Simulation summary

DFT (LDA) predicts that ordered InSe₀.₅S₀.₅ (space group Pmn2₁) has an electron effective mass m* of 0.31 m_e.
DFT-PBEsol gives ordered Sc₀.₆In₀.₄N (space group R3̄m) (uniaxially strained by -1% along [0001]) an electron effective mass m* of 0.37 m_e.
SCAN predicts that In2GeSiO7 (space group Cm) (+3% biaxial strain in the (001) plane) has an electron effective mass m* of 0.31 m_e.
BLYP predicts that La₃YO₆ (space group Pm) (biaxially strained by -1.5% in the (001) plane, cell otherwise fixed) (remark: doubtful) has an electron effective mass m* of 1.67 m_e.